| Formula | Symmetry | System | Functional | Remark | Result |
|---|---|---|---|---|---|
| unimolecular dissociation pathway MoCl$_{3}$(NH$_{2}$)⁻ → NH$_{2}$⁻ + MoCl$_{3}$ in vacuum | - | - | ωB97M-V//ωB97X-D3(BJ) | not checked against measurements | 0 K dissociation energy 4.85 eV |
| hafnium nitride | Fm-3m | Ag dissolved, rich limits from the elemental reference phases or the onset of spontaneous vacancy formation, neglecting secondary compound phases | optB86b-vdW on r²SCAN geometries | not checked against measurements | activation energy for interstitial diffusion at equilibrium under Hf-rich conditions, referenced to the most stable site 8.34 eV; activation energy for interstitial diffusion at equilibrium under N-rich conditions, referenced to the most stable site 10.00 eV |
| polar orthorhombic (Pca21) ZrO2 with Ca on 3.12% of the cation sites and compensating vacancies on 1.56% of the O sites | - | (001) film at -1% biaxial strain, one quasi-random Zr31CaO63 cell | r²SCAN+rVV10 | - | average volume per cation 33.61 Å³; average anion off-centering along the polar direction, relative to the fluorite sites 0.284 angstrom; average biaxial film stress σ$_{f}$ (compressive negative) -4.5 GPa |
| gas-phase electron-impact dissociative ionization e + TiF$_{4}$(OH$_{2}$) → TiF$_{4}$⁺ + H$_{2}$O + 2e | - | - | ωB97M-V//ωB97X-D3(BJ) | not checked against measurements | thermodynamic energy threshold E$_{thr}$ at 0 K 14.86 eV |
| gas-phase reaction Mo(NtBu)2H2 → Mo(NtBu)2H + H | - | - | ωB97M(2)//PBE0-D3(BJ) | not checked against measurements | bond dissociation enthalpy, ΔH_298 305.6 kJ/mol |
| vacuum-separated Hf$_{0.5}$Zr$_{0.5}$O$_{2}$ (101) slab containing 5 cation planes and constructed from the tetragonal structure (space group P42/nmc) | - | Miller indices referred to a 3.6 × 3.6 × 5.2 Å cell, alternating Hf and Zr planes, 2 O each replaced by 2 F per surface per 45 Å² cell | r²SCAN+rVV10 | not checked against measurements | ECN of cation layer 1 from the higher-vacuum-level face 5.4; ECN of cation layer 2 from the higher-vacuum-level face 6.2; ECN of cation layer 3 from the higher-vacuum-level face 6.4; ECN of cation layer 4 from the higher-vacuum-level face 6.3; ECN of cation layer 5 from the higher-vacuum-level face 5.4 |
| Re on Mo's site beside O on S's site in free-standing monolayer 2H-MoS2 | - | - | dielectric-dependent range-separated hybrid r²SCAN | such values missed their lab check | (+1/0) level relative to the valence band maximum 1.79 eV; (+1/0) level's depth below the conduction band minimum 0.96 eV; ε(+1/0) − E$_{vac}$ -4.87 eV |
| gas-phase dissociative ionization e⁻ + ZrCl3(OSiMe3) → ZrCl2(OSiMe3) + Cl⁺ + 2 e⁻ | - | - | PBE0-D3(BJ)//ωB97X-D3(BJ) | not checked against measurements | thermodynamic energy threshold E$_{thr}$ at 0 K 17.97 eV |
| the reaction NH3* + Cl* → NH2* + HCl* on Mo(321) | - | - | RPBE//rev-vdW-DF2 | not checked against measurements | energy of reaction with all species adsorbed separately 1.55 eV |
| InGaZnO$_{4}$ in the amorphous state | - | O atom (bonded to 1 In, 1 Ga and 2 Zn; 2.72 Å from the defect) at an O vacancy (charge 0; the missing O was bonded to 1 In and 3 Zn; nearest metals In at 1.6 Å, Zn at 1.8 Å, Zn at 2.2 Å, Zn at 2.6 Å and In at 3.2 Å) | r2SCAN meta-GGA | not checked against measurements; a learned potential made the glass; with the core hole its sign may differ | initial-state ΔBE(O 1s) vs. the O mean in the defect-free film 0.05 eV; initial-state chemical shift of the O 1s XPS binding energy from the same atom's defect-free value 0.11 eV |
| first transition state in the aqueous cleavage of the Hf-O bond of Hf(OH)3-OAl(OH)2(H2O) (a cluster model of doped or mixed HfO2) by H2O2 (keeping its O-O bond) | - | 3 further explicit waters, etchant at 1 mol/L, a path on which the metal first binds the new group; at this point: Hf-O forms | B3LYP-D4/C-PCM | - | Hf-O bond distance (bond to the leaving group) 2.173 angstrom; imaginary-mode frequency ν$_{i}$ (magnitude) 99 cm⁻¹; length of the partially formed Hf-O bond 3.496 angstrom; angle between the forming bond and the leaving-group bond 79 degrees |
| CH$_{2}$CHOH on W(110) | - | - | detailed balance with unit sticking on r²SCAN+rVV10//rev-vdW-DF2 | the same calculation in rev-vdW-DF2 missed its lab check on binding energies | log10(k$_{d}$/s⁻¹) for desorption at 200 °C -6.8; log10(k$_{d}$/s⁻¹) for desorption at 300 °C -2.5; log10(k$_{d}$/s⁻¹) for desorption at 400 °C 0.6 |
| rhombohedral LaAlO3 | R-3c | interstitial Cl, in the lowest form on its migration path | r2SCAN meta-GGA | rough, as the host's stress is far from linear; a rival form or path lies close; depends on the cell's size; not checked against measurements | lowest eigenvalue of the elastic dipole tensor in charge state +1, with the Fermi level at the VBM (positive for lattice expansion) 21.7 eV; elastic dipole P$_{mid}$ (intermediate eigenvalue, positive for outward expansion of the crystal), charge +1, E$_{F}$ = VBM 31.4 eV; highest principal component of the elastic dipole tensor, P$_{max}$ (charge state +1, Fermi level at the valence band maximum, positive for expansion of the host) 49.2 eV |
| CF⁺ + N + 2e⁻ channel in electron ionization of gaseous FCN | - | parent molecule: cyanogen fluoride | PBE0-D3(BJ)//ωB97X-D3(BJ) | - | thermodynamic energy threshold E$_{thr}$ at 0 K 16.67 eV |
| β-silicon nitride | P6$_{3}$/m | As atom occupying a N lattice site (As$_{N}$), N site type: 3 × Si at mean 1.73 Å, spin polarization 0 μB at q = +2 and 1 μB at q = +1 | HSE06 hybrid DFT | one charge is never the lowest (negative U); such energies were too low in their lab check | vertical optical emission energy, conduction band to defect, charge +2 before capture 2.25 eV; vertical photoionization energy for electron emission from charge state +1 5.33 eV; vertical emission energy for recombination of a valence band hole with the defect in charge state +1 0.44 eV; vertical photoionisation energy for hole release from charge state +2 3.52 eV |
| gaseous BeMe2 | - | name: dimethylberyllium | binary-encounter-Bethe (BEB) theory on Hartree-Fock orbitals with an ωB97M-V threshold | not checked against measurements | total cross section for ionization by electron impact at 100 eV 7.73 Å²; total cross section for ionization by electron impact at 200 eV 5.98 Å²; total cross section for ionization by electron impact at 500 eV 3.43 Å²; total cross section for ionization by electron impact at 1000 eV 2.06 Å² |
| amorphous SiBCN with 8% H (modelled as Si28B24N54C8H10) | - | reaction Si-C + NH3 → Si-NH2 + H-C of one molecule with one Si-C bond, at one 1.81 Å bond picked as typical, with the attacked Si bonded to 2 N and 2 C, and the leaving C to 2 B and 2 Si at angles of 81°, 104° and 132° to the bond, with the molecule beside it, before it reacts | r²SCAN+rVV10 | the glass is a bond-switching model | internuclear distance r between the attacked silicon and the leaving carbon 1.81 angstrom; Si–N distance (attacked atom to the molecule's N) 4.39 angstrom; r(N_mol···H_transferred) 1.02 angstrom; leaving C–transferred H separation 3.37 angstrom |
| Ag–S bond cleavage on electron attachment to gas-phase AgS giving S⁻ and neutral Ag | - | - | CCSD(T)//ωB97X-D3(BJ) | not checked against measurements | thermodynamic energy threshold E$_{thr}$ at 0 K 0.20 eV |
| CH$_{3}$CH* + O* → CH$_{3}$C* + OH* on Co(0001) | - | - | rev-vdW-DF2 | not checked against measurements | energy of reaction with all species adsorbed separately -0.28 eV |
| α-cristobalite SiO2(101) with 4.9 single silanols per nm² | - | etch step (*NH)3SiF + CH3F(g) → (*NH)2SiF2 + *NH(CH3) (CH3F breaking the Si-N back bond; NH in place of three of the site's O neighbours), 1.63 nm² cell | rev-vdW-DF2//r²SCAN+rVV10 | not checked against measurements | adsorption energy of the reactant in the initial state, negative when bound -0.33 eV; ΔE$_{rxn}$ (separated reactants → product) -0.41 eV |
| 4H-silicon carbide | P6$_{3}$mc | O-B pair (O$_{C}$–B$_{C}$), 4H polytype, charge 0, spin 1/2, on the hexagonal site of C and the quasi-cubic site of C, about Cs symmetry, nucleus: Si with 4 C at 1.86 to 1.90 Å, 3.09 Å from the atom with the most spin, mean of 2 alike | PBEsol on HSE06 geometries | - | Voronoi spin population of the atom 0.012 electrons |
| silicon | - | Sb-C pair (Sb$_{Si}$–C$_{Si}$), charge 0, spin 1/2, about C3v symmetry, nucleus: Si with 4 Si at 2.35 to 2.37 Å, 3.49 Å from the atom with the most spin, mean of 3 alike | HSE06 hybrid DFT | - | Voronoi spin population of the atom 0.015 electrons; local s-channel spin population (PAW-sphere projection) 0.001 electrons; N$_{p}$↑ − N$_{p}$↓ in the atom's PAW sphere 0.001 electrons; d-projected spin magnetization within the atom's PAW sphere 0.001 electrons |
| bixbyite indium oxide | Ia-3 | H-Al pair (H$_{i}$–Al$_{In}$), C1-symmetric defect with net charge +1 | HSE06 at r²SCAN's lattice | - | d(H–O) at the defect 0.976 angstrom; H...O separation between the hydrogen of the defect and the closest acceptor it points towards 1.872 angstrom; average distance between the defect Al atom and 2 neighboring O atoms 1.930 angstrom |
| β-ZrF$_{4}$(100) with one extra ZrF$_{4}$ unit | - | reaction Zr* + 4 F* + 3 HCl(g) → ZrFCl3(g) + 3 HF(g) at the added Zr atom (originally bonded to 6 F), cell area 1.54 nm² | HSE06-D3(BJ)//r²SCAN+rVV10 | r2SCAN+rVV10 missed its lab check on which materials etch | overall reaction energy, normalized per atom removed 2.06 eV |